First-principles data

Task: estimate the DFT-PBEsol result for rhombohedral Li2TaNbO6 in R-3 (+1% axial strain in the [1-100] direction).
Answer: energy relative to the unstrained structure 0.630 meV/atom and tension-positive uniaxial stress 2.170 GPa

Task: estimate the PET-OMAD-S (machine-learned potential) result for monoclinic WMo3N4 in C2/m (shear strain of +6.75% between the [100] and [010] directions).
Answer: energy relative to the unstrained structure 38.45 meV/atom and τ 18.58 GPa